First-principles data

O2 Si1 (space group C222$_1$, no. 20) by PBE0@PBE => computed energy gap 8.3 eV [observed: O2 Si1 (quartz, P3121): band gap 9.0 eV (approximate)]
In2SbAs (space group P-4m2), +3% uniaxial strain along [001] by GGA-PBE => lowest optical phonon frequency at Γ (imaginary shown as negative) 35.61 cm^-1